| Formula | Symmetry | Functional | Remark | E_f [eV/atom] |
|---|---|---|---|---|
| S₂Se₃Zn₅ | R3m, #160 | optB88-vdW | doubtful: it includes the strain energy of another functional's geometry | -0.8 |
| KIn2 | Imma | DFT (r2SCAN) | - | -0.3 |
| IrRhSr | Imma, #74 | MACE-MPA-0 (machine-learned potential) | - | -0.3 |
| AsCHf₂ | R3m, #160 | rVV10 | - | -0.9 |
| C₈La₃Y | Immm, #71 | MACE-MPA-0 (machine-learned potential) | - | -0.2 |
| HgMgS₂ | I4̄2d, #122 | r²SCAN-L | - | -0.9 |
| Hg₂S₃Se₂Zn₃ | R3m, #160 | hybrid DFT (HSE06) | doubtful: it includes the strain energy of another functional's geometry | -0.6 |
| AsBr₆CsLi₂ | R3̄, #148 | r²SCAN+SOC | - | -1.4 |
| C₂Nb₄PS | P6̄m2, #187 | r²SCAN+SOC | - | -0.9 |
| TiNbAu | P4/nmm | DFT (r2SCAN) | - | -0.3 |
| CNTaTi | Pmm2, #25 | hybrid DFT (HSE06) | doubtful: it includes the strain energy of another functional's geometry | -0.7 |
| Mg2CuPt3Zn6 | Imm2 | DFT (r2SCAN) | - | -0.4 |
| Sc2Mn3Ir | R-3m | AM05 | doubtful: it includes the strain energy of another functional's geometry | -0.4 |
| I₂NbO | C2, #5 | DFT (PBEsol) | doubtful: it includes the strain energy of another functional's geometry | -1.5 |
| HfSe₄Sn | C2/m, #12 | DFT (LDA) | doubtful: it includes the strain energy of another functional's geometry | -0.8 |
| Ba₃Bi₂Ca₃H₃Sb | R32, #155 | DFT (LDA) | - | -1.0 |